Simulation summary

At the DFT-HSE06 level, rhombohedral magnesium cyanamide in R-3m, no. 166 shows a theoretical band gap Eg of 5.06 eV.
According to r²SCAN+D3(BJ)-ATM, tetragonal MgY2Al7 in P-4m2, no. 115 (remark: doubtful) has a density of states within about 0.2 eV of the Fermi energy of 0.403 states/eV per atom.
At the DFT-r2SCAN level, Ta4Nb in R-3m shows a crystallographic density Dx of 15.03 g/cc, an average nearest-neighbor distance of 2.836 Å, a unit-cell parameter a of 4.680 Å, a c-axis lattice parameter of 14.27 Å and a mean Nb-site bond distance (CN = 8) of 2.851 Å.
According to DFT-r2SCAN, trigonal Al3PSb2 in P3m1, no. 156 (+1.6% axial strain in the [0001] direction) has a volume of 26.6 Å³ per atom.
According to PBEsol+D3(BJ), monoclinic CuGaTeSe in Cc, no. 9 has a ΔH_mix relative to CuGaSe2 (I-42d) and CuGaTe2 (I-42d) of 8.813 meV atom⁻¹.
At the SevenNet-0 (machine-learned potential) level, tetragonal Ta2SbAsO10 in P-4, no. 81 shows a volume of 13.4 Å³ per atom.
At the r²SCAN-L level, hexagonal HfPdIn in P63/mmc, no. 194 shows a density of states within about 0.2 eV of the Fermi energy of 0.531 states/eV per atom.
At the PET-OMAD-S (machine-learned potential) level, tetragonal Rh5Cd in P4/mmm, no. 123 (-1.2% axial strain in the [110] direction) shows a volume of 14.2 Å³ per atom.
According to DFT (LDA), In2Ga2PSb3 in Cm (at 3 GPa) has a volume of 27.0 Å³ per atom.
According to DFT-r2SCAN, orthorhombic FrK3F4 in Cmmm, no. 65 has an electron effective mass m* of 0.46 m_0.
According to DFT-r2SCAN, hexagonal LuYPd4Al2 in P-6m2, no. 187 has a formation energy from the elements of -0.98 eV per atom.
At the DFT (LDA) level, monoclinic P2Te2O7 in C2/m, no. 12 shows a directionally averaged hole effective mass (harmonic mean) of 1.624 m_0.
According to r²SCAN+D3(BJ), trigonal Ti3S2Se2Te2 in P3m1, no. 156 has a frequency of the lowest Γ-point optical mode (negative values denote imaginary frequencies) of 22.60 cm^-1.
According to DFT-PBEsol, antiperovskite Mg3NBi has a frequency of the lowest Γ-point optical mode (negative values denote imaginary frequencies) of 139.5 cm^-1 and an optical birefringence (extraordinary minus ordinary) of 0.000.
At the DFT-PBEsol level, rhombohedral La6MoO12 in R-3, no. 148 (under 8 GPa pressure) shows a volume of 14.8 Å³ per atom.
According to DFT-PBEsol, rhombohedral Pb2MgSnTe4 in R3m, no. 160 (ε_biax = +2% in the (11-20) plane) (remark: without LO-TO splitting) has a highest optical phonon frequency at Γ of 198 cm^-1.
At the DFT-r2SCAN level, rhombohedral SrLaPSe in R3m, no. 160 (ε_biax = +1.6% in the (0001) plane) shows a strain-induced change in total energy of 4.963 meV atom⁻¹ and a direction-averaged in-plane stress σip (positive for tension) of 1.652 GPa.
At the DFT (LDA) level, tetragonal Cs2Na2SeIBr in I4mm, no. 107 (remark: doubtful: it includes the strain energy of another functional's geometry) shows a formation energy from the elements of -1.42 eV per atom.
At the DFT-HSE06 level, Na3MnH6 in R-3 (-2.4% biaxial strain in the (11-20) plane) shows a max. atomic spin moment ms of 1.723 μB, a strain-induced change in total energy of 3.091 meV atom⁻¹ and a direction-averaged in-plane stress σip (positive for tension) of -1.728 GPa.
According to rVV10, monoclinic CoSn2I6 in C2/m, no. 12 has a net spin moment of 0.33 Bohr magnetons per atom.
According to PET-MAD-S 1.6 (machine-learned potential), TiIrRhPt in Pmmm has a max. Γ phonon freq. (computed cell) of 243.9 cm^-1 and a ΔH_mix relative to TiIrPt2 (P4/mmm) and TiIrRh2 (P4/mmm) of -36.15 meV atom⁻¹.
At the DFT-PBEsol level, trigonal HfTiSn2C4 in P3m1, no. 156 (ε_biax = -1% in the (11-20) plane) shows a frequency of the lowest Γ-point optical mode (negative values denote imaginary frequencies) of 56.77 cm^-1.
At the r²SCAN+D3(BJ)-ATM level, BaCaHf2O6 in Imm2 shows an electron effective mass m* of 0.85 m_0.
At the DFT-PBEsol level, hexagonal RbCdSb in P63/mmc, no. 194 (remark: without LO-TO splitting) shows a highest optical phonon frequency at Γ of 163 cm^-1.
At the DFT-PBEsol level, ZrRuPdGa in I-4m2 (remark: without LO-TO splitting) shows a highest optical phonon frequency at Γ of 222 cm^-1.
According to LMBJ, Hg6S5Se in C222 has an electron effective mass m* of 0.07 m_0.
At the r²SCANh level, rhombohedral In2Ga5P6Sb in R3m, no. 160 shows a volume of 22.8 Å³ per atom.
At the optB86b-vdW level, Mg6AuGa in I4/mmm shows a density of states within about 0.2 eV of the Fermi energy of 0.342 states/eV per atom.
At the DFT-PBEsol level, hexagonal Y3ZnIn2Al3 in P-62m, no. 189 shows an intrinsic resistivity at 300 K of 32.9 uOhm cm.
At the DFT-r2SCAN level, orthorhombic Sr2CdS3 in Immm, no. 71 shows a volume of 25.1 Å³ per atom.
At the PBEsol+D3 level, KAuH2 in R-3m shows a directionally averaged hole effective mass (harmonic mean) of 0.672 m_0.
At the SG4 level, rhombohedral Cd3Hg2S4Se in R3m, no. 160 shows a volume of 25.7 Å³ per atom.